{"formula": "ordered Cs1.5Rb0.5AuP", "sg": "Pm", "xc": "DFT (r2SCAN)", "formation energy [eV/atom]": -0.58}
{"formula": "IrO4Rb4", "sg": "C2/m", "xc": "hybrid DFT (HSE06)", "formation energy [eV/atom]": -1.17}
{"formula": "ordered In0.6Al0.4P0.6As0.4", "sg": "R3m", "xc": "PET-OMat-S+D3(BJ) (machine-learned potential)", "formation energy [eV/atom]": -0.27}
{"formula": "ordered Hf0.5Zr0.5TiAs", "sg": "I4mm", "xc": "DFT (PBEsol)", "formation energy [eV/atom]": -1.02}
{"formula": "P2RuW", "sg": "P6_3/mmc", "xc": "PET-OMat-S (machine-learned potential)", "formation energy [eV/atom]": -0.42}
{"formula": "KNaLiSb", "sg": "R3m", "xc": "DFT (r2SCAN)", "formation energy [eV/atom]": -0.59}
{"formula": "GdGe2InPt", "sg": "I-4m2", "xc": "SevenNet-l3i5 (machine-learned potential)", "formation energy [eV/atom]": -0.48}
{"formula": "As2B2GaSb", "sg": "P3m1", "xc": "r²SCAN+rVV10", "formation energy [eV/atom]": 0.05}
{"formula": "AsGdNi", "sg": "P6_3/mmc", "xc": "DFT (PBEsol)", "formation energy [eV/atom]": -1.11}
{"formula": "ordered Sc0.5In0.5N", "sg": "R-3m", "xc": "DFT (PBEsol)", "formation energy [eV/atom]": -0.95}
{"formula": "MoN4Si2V", "sg": "P3m1", "xc": "DFT (PBEsol)", "formation energy [eV/atom]": -0.63}
{"formula": "In4SbPBi2", "sg": "I-4", "xc": "hybrid DFT (HSE06)", "formation energy [eV/atom]": -0.15}
{"formula": "NiSiZr", "sg": "P4/nmm", "xc": "rMS-RPBEl", "formation energy [eV/atom]": -0.88}
{"formula": "ZnP2", "sg": "I4122", "xc": "PET-MAD-S 1.6 (machine-learned potential)", "formation energy [eV/atom]": -0.23, "experimental value": "ZnP2 (phase not stated): formation enthalpy -101.7 kJ/mol (298 K)"}
{"formula": "CHf3N3Ta", "sg": "P4/mmm", "xc": "DFT (PBEsol)", "formation energy [eV/atom]": -1.56}
{"formula": "Al4AuGaSc", "sg": "P4/mmm", "xc": "hybrid DFT (HSE06)", "formation energy [eV/atom]": -0.35}